DFT results

DFT (r2SCAN) gives FeAu3 (Pm-3m) (remark: not the ground state) a lowest optical phonon frequency at Γ (imaginary shown as negative) of 67.90 cm⁻¹.